random zinc-blende Cd0.5Hg0.5Te alloy | DFT (r2SCAN) | average Bader charge of Hg 0.19 e | average Bader charge of Cd 0.61 e | average Bader charge of Te -0.40 e